formula & symmetry & method & result \\
\hline
tetragonal Hf$_2$NbTe$_2$ & I4/mmm, No. 139 & PBEsol with spin–orbit coupling & ħω_p 3.5 eV; rms Fermi velocity 0.49 ×10⁶ m/s; N(E$_F$) for both spins 0.46 per eV per atom; electron–phonon mass-enhancement parameter λ 0.33; electron–phonon transport coupling constant λ$_{tr}$ 0.33; phonon energy at which the cumulative transport electron-phonon coupling reaches half its total 16 meV \\
D019 MoRh3 & P63/mmc & r²SCAN & ħω_p,a 4.9 eV; ω$_p$ (E ∥ c) 5.0 eV \\
Pt2PdIn & P4/mmm & r²SCAN & ħω_p,a 5.1 eV; ω$_p$ (E ∥ c) 4.6 eV \\
TiFe4Ga & F-43m & PBEsol & ħω_p (majority spin) 2.9 eV; density of states at the Fermi energy in the majority spin channel 0.31 per eV per atom; electron-phonon coupling strength in the majority-spin channel 0.24; electron–phonon transport coupling constant λ$_{tr}$ for majority-spin carriers 0.26; minority-spin plasma energy 3.0 eV; minority-spin electronic density of states N_↓(E$_F$) 0.31 per eV per atom \\